First-principles data

Q: What does PET-OMat-S (machine-learned potential) give for monoclinic Ge₂Sb₂SeTe₄ (Cm, no. 8)?
A: The enthalpy of formation is -0.10 eV per atom.

Task: estimate the PET-OMAD-S (machine-learned potential) result for tetragonal YRh₄Ge₂ (P4₂/mnm, no. 136).
Answer: enthalpy of formation -0.73 eV per atom